Calculated properties

## 4H-SiC (space group P63mc), B on C's site next to interstitial H, on the quasi-cubic site of C, net spin 1 μB at charge -1 and 0 μB at charge -2
DD-r2SCAN results
remark: one charge is never the lowest (negative U); the pair isn't bound at some charges; one vibration describes it poorly; such barriers missed their lab check, and real ones can be far lower
classical capture barrier from the configuration-coordinate curves (electron capture at charge -1): 0.10 eV